First-principles data

We ran r2SCAN+D3(BJ) on Sn2WMo2S10 (Cm) and found that its theoretical energy band gap is 0.41 eV.

When RbSbS2 (No. 2) is calculated with PBEsol, the theoretical energy band gap is 1.83 eV.

When SnSiO4 (No. 173) is calculated with HSE06, the theoretical energy band gap is 5.07 eV.

We ran r2SCAN+D4 on InGaSe2 (No. 12) and found that its theoretical energy band gap is 1.13 eV.